Simulation summary

FrAu2As (space group Cmcm); r2SCAN+rVV10 shifted to the HSE06 gap; direct absorption coefficient at 589 nm 12 per μm
RuOBr2 (space group Immm); r2SCAN+rVV10 shifted to the HSE06 gap; direct absorption coefficient at 589 nm 78 per μm
K2BrCl8 (space group P-1); r2SCAN+rVV10 shifted to the HSE06 gap; direct absorption coefficient at 589 nm 2.4 per μm
Y3ZrO6 (space group R-3); r2SCAN shifted to the HSE06 gap; direct absorption coefficient at 589 nm 3.6 per μm